{"formula": "orthorhombic In2GaNAs2", "sg": "Imm2, no. 44", "case": "(100) slab, film 5.9 angstroms in thickness", "xc": "DFT (PBE)", "ionization energy [eV]": 4.87}
{"formula": "Ta2VC3", "sg": "Immm", "xc": "DFT (PBEsol)", "D(E) averaged from about 0.2 eV below to about 0.2 eV above E_F [states/eV per atom]": 0.423}
{"formula": "trigonal SnGeSi", "sg": "P3m1, no. 156", "case": "neutral Si on the Sn site (Si_Sn) (next to 1 Ge and 3 Si), 24 atoms per supercell, pure elements as reference", "xc": "optB88-vdW", "remark": "doubtful: it includes the strain energy of another functional's geometry", "defect formation energy [eV]": -0.22}
{"formula": "monoclinic PtPdTe2Se2", "sg": "Pm, no. 6", "case": "2D form, 2-layer-thick film", "xc": "vdW-DF-cx", "D(E) averaged from about 0.2 eV below to about 0.2 eV above E_F [states/eV per atom]": 0.299}
{"formula": "trigonal In3GaTe2Se2", "sg": "P3m1, no. 156", "case": "neutral Te on the Se site (Te_Se) (site 1 of 2), 32 atoms per supercell, pure elements as reference", "xc": "PBE+D3(BJ)", "remark": "doubtful", "defect formation energy [eV]": 0.44}
{"formula": "rhombohedral MoSiC2", "sg": "R3m, no. 160", "case": "(11-20) slab, film 7.8 angstroms in thickness", "xc": "DFT (PBE)", "average nearest-neighbor distance ⟨d_NN⟩ [Å]": 1.893, "film thickness measured between the outermost atomic centers [Å]": 6.478, "closest atom–atom distance [Å]": 1.809}
{"formula": "rhombohedral PbSnI6", "sg": "R3, no. 146", "case": "2D form, layer count 1", "xc": "r²SCAN+D3(BJ)", "ionization energy [eV]": 6.45}
{"formula": "monoclinic TaW", "sg": "P2/m, no. 10", "case": "(010) slab, film 6.8 angstroms in thickness", "xc": "rev-vdW-DF2", "remark": "doubtful: it includes the strain energy of another functional's geometry", "surface energy σ [J/m2]": 3.23}